Task: estimate the HSE06 hybrid DFT result for a Si dangling bond (backed by three Si, a centre of the Pb family) with added S near the interface of SiO2 on Si(001) (model 3) (0.9 Å into the Si from interface 1) (remark: one site in one model; the passivant also bonds to other atoms; its rebonding leaves an atom further out short of a bond).
Answer: integrated spin density in charge state -1 0.00 μ_B, shortest interatomic distance from the S atom to a bonded neighbour, Si, charge state -1 2.109 Å and IAO partial charge on S (charge state -1) -0.41 e

Q: What does HSE06 hybrid DFT give for nitrogen substituting for oxygen together with added hydrogen near the amorphous Al$_{2}$O$_{3}$/amorphous In$_{3}$GaZn$_{2}$O$_{8}$ interface (2.4 Å from interface 1 on the amorphous In$_{3}$GaZn$_{2}$O$_{8}$ side) (remark: one site in one model; the passivant doesn't stay bonded at the defect; its depth differs with its charge)?
A: The integrated spin density in charge state +5 is 1 μ_B and the Hirshfeld spin population of the most spin-polarized atom, N, charge state +5 is 0.60 μ_B.

Task: estimate the HSE06 hybrid DFT result for V_O with NH added near the interface of m-HfO$_{2}$(001) on a-SiO$_{2}$ (0.7 Å from interface 1 in m-HfO$_{2}$) (remark: one site in one model; the passivant doesn't stay bonded at the defect).
Answer: integrated spin density in charge state +5 1 μ_B and Hirshfeld spin population of the most spin-polarized atom, N, charge state +5 0.47 μ_B

Q: What does HSE06 hybrid DFT give for near-interfacial Cu_i defect in a SiO$_{2}$/Si$_{3}$N$_{4}$ stack (0.5 Å into the amorphous SiO2 from interface 2, bonded to 2 N + 2 O at charge +2, bonded to 1 N + 1 O + 2 Si at charge -1) (remark: one site in one model)?
A: The integrated spin density in charge state -1 is 0.00 μ_B, the shortest interatomic distance from the Cu atom to a bonded neighbour, Si, charge state -1 is 2.238 Å and the IAO partial charge on Cu (charge state -1) is 0.51 e.